Computed values

HSE06 run on monoclinic hafnium(IV) oxide [P21/c], In–Ta defect pair (In_Hf–Ta_Hf), charge +1, spin 1/2, about C1 symmetry, nucleus: Ta with 7 O at 1.93 to 2.25 Å, part of the defect, 3.71 Å from the atom with the most spin (remark: transition-metal guests' couplings missed their lab check; the isotropic part lacks core polarization; in a test radical the isotropic part was over 25% off the all-electron value) finished: axial component b of the ¹⁸¹Ta hyperfine tensor (A∥ = A_iso + 2b) = 0.28 MHz